DFT results

Formula & Case & Functional & Remark & Result \\
\hline
MeOH adsorbed on bare NiSi(010), in the setting Pnma, whose b is the shortest axis & coverage 0.89 per nm², intact & RPBE & not checked against measurements; the thin slab distorts; the surface is metastable, as it has a lower form & adsorption energy, defined as E(adsorbate/surface) − E(surface) − E(free adsorbate) -0.36 eV \\
MeSO3H adsorbed on TiN(111), with a full layer of O in the places of the next N, and H on one O in three & coverage 1.08 per nm², intact & r²SCAN+rVV10 & not checked against measurements; an idealized termination; at best metastable, as a reacted form is lower in r2SCAN+rVV10 & adsorption energy, defined as E(adsorbate/surface) − E(surface) − E(free adsorbate) -1.15 eV \\
EtOH adsorbed on fluorinated monoclinic HfO2(-111), with 18.3 F per nm² & not dissociated, surface concentration 0.76E14 cm-2 & RPA+rSE@PBEsol//r²SCAN+rVV10 & not checked against measurements; the surface is metastable, as it has a lower form; a bond of the surface opens & adsorption energy, defined as E(adsorbate/surface) − E(surface) − E(free adsorbate) -1.43 eV \\
hexafluorobutadiene adsorbed on Si(100)-(2×1), with one H on each dimer atom & not dissociated, surface concentration 0.85E14 cm-2 & rev-vdW-DF2//r²SCAN+rVV10 & not checked against measurements; at best metastable, as a reacted form is lower in r2SCAN+rVV10 & adsorption energy, defined as E(adsorbate/surface) − E(surface) − E(free adsorbate) -0.27 eV \\
Ru(CH2CHCHCH2)(PhEt) adsorbed on Ru(0001) precovered with 7.5 H per nm² & 1.59 nm² cell, PhEt: ethylbenzene & r²SCAN+rVV10//rev-vdW-DF2 & the same calculation in rev-vdW-DF2 missed its lab check on clean surfaces & energy of adsorption (negative = exothermic) -3.62 eV; adsorption energy relative to that on the clean surface (positive = destabilized) 0.30 eV \\
atomic Br coadsorbed with a pre-existing Si adlayer (7.3 atoms nm⁻²) on Si-terminated tetragonal MoSi$_{2}$(112) & surface cell area 1.24 nm² & r²SCAN+rVV10//rev-vdW-DF2 & the same calculation in rev-vdW-DF2 missed its lab check on clean surfaces; the surface itself rearranges; the layer rearranges into a lower form than its reference; the search may have missed a lower arrangement of the layer & energy of adsorption (negative = exothermic) -3.28 eV; adsorption energy relative to that on the clean surface (positive = destabilized) 0.09 eV \\
Cl$_{2}$ on an amorphous Al$_{2}$O$_{3}$ film surface with [OH] = 7.2 nm⁻² & not dissociated, surface concentration 0.90E14 cm-2 & HSE06-D3//r²SCAN+rVV10 & not checked against measurements; one small patch, and a learned potential made the glass; the surface is metastable, as it has a lower form & adsorption energy, defined as E(adsorbate/surface) − E(surface) − E(free adsorbate) -0.57 eV \\
(allyl)(cyclopentadienyl)palladium adsorbed on α-cristobalite SiO2(101) with 4.9 single silanols per nm² & not dissociated, surface concentration 0.61E14 cm-2 & rev-vdW-DF2//r²SCAN+rVV10 & the same calculation in r2SCAN+rVV10 missed its lab check & adsorption energy, defined as E(adsorbate/surface) − E(surface) − E(free adsorbate) -0.69 eV \\
SiH$_{2}$Cl$_{2}$(ads) on Mo(111) & - & optB88-vdW//rev-vdW-DF2 & the same calculation in rev-vdW-DF2 missed its lab check; some starts fell apart, so it may be short-lived & energy of adsorption (negative = exothermic) -1.95 eV; formation energy (gas-phase references: HCl, SiH$_{4}$, H$_{2}$) -3.60 eV \\
HCl adsorbed on diamond(100)-(2×1), with one H on each dimer atom & coverage 0.99 per nm², intact & CCSD(T)-corrected RPA+rSE//r²SCAN+rVV10 & not checked against measurements & adsorption energy, defined as E(adsorbate/surface) − E(surface) − E(free adsorbate) -0.14 eV \\
SiBr$_{4}$ adsorbed on monolayer MoS$_{2}$ (freestanding) & not dissociated, surface concentration 0.72E14 cm-2 & HSE06-D3//r²SCAN+rVV10 & not checked against measurements & adsorption energy, defined as E(adsorbate/surface) − E(surface) − E(free adsorbate) -0.79 eV \\
OH adsorbed on bare Ir(111) & coverage 0.98 per nm², intact & rev-vdW-DF2 & the same calculation in r2SCAN+rVV10 missed its lab check & adsorption energy, defined as E(adsorbate/surface) − E(surface) − E(free adsorbate) -2.80 eV \\
CH$_{2}$CNH(ads) on Rh(111) & - & optB88-vdW//rev-vdW-DF2 & the same calculation in rev-vdW-DF2 missed its lab check & energy of adsorption (negative = exothermic) -2.27 eV; formation energy (gas-phase references: CH$_{4}$, NH$_{3}$, H$_{2}$) 1.96 eV \\
Ni(dmap)2 adsorbed on Ni-terminated δ-Ni2Si(100) (axes b < a < c) & dmap: 1-dimethylamino-2-propoxide & optB88-vdW//rev-vdW-DF2 & the same calculation in rev-vdW-DF2 missed its lab check & energy of adsorption (negative = exothermic) -2.81 eV; energy of formation from Ni(s), CH$_{4}$(g), H$_{2}$O(g), NH$_{3}$(g) and H$_{2}$(g) 6.75 eV \\
WOCl$_{4}$ adsorbed on the clean Cu(111) surface & not dissociated, surface concentration 1.14E14 cm-2 & r²SCAN+rVV10 & this method missed its lab check; partly dissociated, with a bond stretched by over 18% & adsorption energy, defined as E(adsorbate/surface) − E(surface) − E(free adsorbate) -2.31 eV \\
Ge(100)-(2×1) with one H on each dimer atom and adsorbed CHF$_{3}$ & not dissociated, surface concentration 0.78E14 cm-2 & ωB97M-V//r²SCAN+rVV10 & not checked against measurements & adsorption energy, defined as E(adsorbate/surface) − E(surface) − E(free adsorbate) -0.23 eV \\
SiMe3(NMe2) adsorbed on bare α-MoO3(010) & not dissociated, surface concentration 0.77E14 cm-2 & HSE06-D3//r²SCAN+rVV10 & not checked against measurements; the gap nearly closes, so it's sensitive to the cell and method; at best metastable, as a reacted form is lower in r2SCAN+rVV10 & adsorption energy, defined as E(adsorbate/surface) − E(surface) − E(free adsorbate) -0.46 eV \\
SiFI3 adsorbed on Si-terminated Mo3Si(110) & - & RPBE//rev-vdW-DF2 & the same calculation in rev-vdW-DF2 missed its lab check; some starts fell apart, so it may be short-lived & energy of adsorption (negative = exothermic) -0.79 eV; E$_{form}$ using HF, SiH$_{4}$, HI and H$_{2}$ gases as references -3.60 eV \\
CH3NH2 adsorbed on Al/Sc-terminated Al3Sc(111) & - & optB88-vdW//rev-vdW-DF2 & the same calculation in rev-vdW-DF2 missed its lab check & energy of adsorption (negative = exothermic) -1.19 eV; formation energy (gas-phase references: CH$_{4}$, NH$_{3}$, H$_{2}$) -0.16 eV \\
CH$_{4}$ on the clean wurtzite ZnO(10-10) surface & not dissociated, surface concentration 0.75E14 cm-2 & HSE06-D3//r²SCAN+rVV10 & - & adsorption energy, defined as E(adsorbate/surface) − E(surface) − E(free adsorbate) -0.30 eV \\
ZrCl$_{4}$ on an initially clean (10-10) surface of GaN & not dissociated, surface concentration 1.01E14 cm-2 & r²SCAN+rVV10 & not checked against measurements & adsorption energy, defined as E(adsorbate/surface) − E(surface) − E(free adsorbate) -4.14 eV \\
Al(CH3)3 adsorbed on Al/Ni-terminated NiAl(110) precovered with 0.6 iPr-amd per nm² & 1.64 nm² cell, iPr-amd: N,N'-diisopropylacetamidinate & r²SCAN+rVV10//rev-vdW-DF2 & the same calculation in rev-vdW-DF2 missed its lab check on clean surfaces & energy of adsorption (negative = exothermic) -1.11 eV \\
F adatom on a bare GaAs(110) slab & areal density of adsorbates: 0.74 nm⁻² & r²SCAN+rVV10 & this method missed its lab check & adsorption energy, defined as E(adsorbate/surface) − E(surface) − E(free adsorbate) -3.78 eV; adsorption energy E$_{ads}$, with ½ E(F$_{2}$) as the adsorbate reference -2.92 eV \\
HCl adsorbed on the clean β-Si$_{3}$N$_{4}$(10-10) surface & not dissociated, surface concentration 0.76E14 cm-2 & RPA+rSE@PBEsol//r²SCAN+rVV10 & not checked against measurements; at best metastable, as a reacted form is lower in r2SCAN+rVV10 & adsorption energy, defined as E(adsorbate/surface) − E(surface) − E(free adsorbate) -0.57 eV \\
RuO$_{4}$ adsorbed on bare bixbyite-structured In$_{2}$O$_{3}$(111) & not dissociated, surface concentration 0.56E14 cm-2 & rev-vdW-DF2//r²SCAN+rVV10 & not checked against measurements; the gap nearly closes, so it's sensitive to the cell and method & adsorption energy, defined as E(adsorbate/surface) − E(surface) − E(free adsorbate) -0.82 eV \\
clean β-Ga$_{2}$O$_{3}$(010) with an adsorbed N atom & areal density of adsorbates: 0.73 nm⁻² & rev-vdW-DF2//r²SCAN+rVV10 & not checked against measurements; the surface is metastable, as it has a lower form; a bond of the surface opens & adsorption energy, defined as E(adsorbate/surface) − E(surface) − E(free adsorbate) -2.69 eV; adsorption energy E$_{ads}$, with ½ E(N$_{2}$) as the adsorbate reference 2.46 eV \\
C$_{2}$H$_{6}$ bound to the (001) face of β-Mo$_{2}$N terminated by both molybdenum and nitrogen & - & optB88-vdW//rev-vdW-DF2 & the same calculation in rev-vdW-DF2 missed its lab check & energy of adsorption (negative = exothermic) -0.38 eV; formation energy with CH$_{4}$(g) and H$_{2}$(g) as reference states 0.33 eV \\
HfCl4 adsorbed on bare TaC(100) & coverage 0.78 per nm², intact & r²SCAN+rVV10 & this method missed its lab check & adsorption energy, defined as E(adsorbate/surface) − E(surface) − E(free adsorbate) -4.08 eV \\
AlMe2Cl adsorbed on fluorinated monoclinic ZrO2(-111), with 18.0 F per nm² & not dissociated, surface concentration 0.75E14 cm-2 & r²SCAN+rVV10 & not checked against measurements; counts from the monomer, though the vapour can be largely dimers; the surface is metastable, as it has a lower form; at best metastable, as a reacted form is lower in r2SCAN+rVV10; a bond of the surface opens & adsorption energy, defined as E(adsorbate/surface) − E(surface) − E(free adsorbate) -1.45 eV \\
H2 adsorbed on Al-terminated Al3Ti(110) & - & rev-vdW-DF2 & this method missed its lab check & energy of adsorption (negative = exothermic) -0.05 eV \\
WF6 adsorbed on bare Pt(111) & coverage 0.94 per nm², intact & r²SCAN+rVV10 & this method missed its lab check; the program warned about an electronic state & adsorption energy, defined as E(adsorbate/surface) − E(surface) − E(free adsorbate) -0.44 eV \\
atomic H adsorbed on bare θ-TaN(0001), ending in Ta & areal density of adsorbates: 1.12 nm⁻² & rev-vdW-DF2 & the same calculation in r2SCAN+rVV10 missed its lab check; the surface is metastable, as it has a lower form & adsorption energy, defined as E(adsorbate/surface) − E(surface) − E(free adsorbate) -3.73 eV; adsorption energy E$_{ads}$, with ½ E(H$_{2}$) as the adsorbate reference -1.30 eV \\